Relaxed structures from a DFT study of the gas-phase oxidative addition Rh(EtCp) + HBr → RhH(EtCp)Br

They can include metastable forms and fragments. Learned potentials proposed many of the starting structures.

A free molecule (1 Br, 7 C, 10 H and 1 Rh atoms, singlet), relaxed in ωB97X-D3(BJ):
19
pbc="F F F"
Rh 0.685 0.671 1.307
Br -0.792 2.232 2.341
C -1.722 0.947 -1.393
H -1.611 1.731 -0.629
H -2.083 1.41 -2.323
H -2.499 0.247 -1.048
C -0.392 0.234 -1.636
H -0.521 -0.564 -2.389
H 0.348 0.937 -2.05
C 0.202 -0.399 -0.41
C -0.533 -1.119 0.633
H -1.617 -1.175 0.714
C 0.387 -1.578 1.565
H 0.157 -2.069 2.511
C 1.723 -1.195 1.118
H 2.652 -1.418 1.642
C 1.609 -0.575 -0.149
H 2.423 -0.213 -0.775
H 1.584 1.895 0.972

The reactants' complex (1 Br, 7 C, 10 H and 1 Rh atoms, triplet), relaxed in ωB97X-D3(BJ):
19
pbc="F F F"
Rh 1.316 -0.523 -0.582
C -2.289 -0.225 -1.062
H -2.484 -1.18 -0.548
H -3.243 0.125 -1.489
H -1.592 -0.43 -1.89
C -1.698 0.812 -0.107
H -1.542 1.764 -0.642
H -2.426 1.028 0.696
C -0.392 0.398 0.519
C -0.083 -0.88 1.098
H -0.753 -1.739 1.147
C 1.225 -0.808 1.675
H 1.734 -1.61 2.209
C 1.731 0.505 1.452
H 2.703 0.879 1.773
C 0.739 1.247 0.743
H 0.811 2.292 0.439
Br 3.302 -0.472 -2.124
H 2.941 -1.184 -3.309
